1. Ge₈PbSi₃ (P3m1, No. 156): SCAN (remark: doubtful: it includes the strain energy of another functional's geometry) heat of formation 0.13 eV/atom
2. Co5Al4Pb (P4/mmm): PBEsol heat of formation -0.32 eV/atom